First-principles data

1. the gas-phase dissociative electron attachment e⁻ + RuCpCl → RuCp⁻ + Cl: r2SCAN-D4//ωB97X-D3(BJ) (remark: not checked against measurements; a ground state's spin is unsure) thermochemical threshold at 0 K 4.39 eV
2. the gas-phase dissociative ionization e⁻ + Mg(vinyl)Cl → Mg(vinyl) + Cl⁺ + 2 e⁻: B2GP-PLYP-D3(BJ)//ωB97X-D3(BJ) (remark: not checked against measurements) thermochemical threshold at 0 K 17.70 eV
3. gas-phase dissociative ionization e⁻ + MoO2Cl(OiPr) → MoO2(OiPr)⁺ + Cl + 2 e⁻: B2GP-PLYP-D3(BJ)//ωB97X-D3(BJ) (remark: not checked against measurements) thermochemical threshold at 0 K 12.55 eV
4. GaFCl⁻ + F dissociation channel of electron attachment to an isolated GaF2Cl molecule: B2GP-PLYP-D3(BJ)//ωB97X-D3(BJ) (remark: not checked against measurements) thermochemical threshold at 0 K 2.21 eV